* P2_1/m Ta2Se3(10-1) deposited on I4/mmm Ca4As2O(001): r2SCAN+rVV10 with HSE06 band edges (remark: this method failed a lab check: a barrier's change between two metals on one substrate) Schottky barrier to the conduction band 1.48 eV, Schottky barrier to the valence band 0.38 eV
* a-In0.7Ti0.3ON0.43/4H-SiC interface: dielectric-dependent PBE0 (remark: a learned potential made the glass) theoretical gate dielectric bandgap 2.446 eV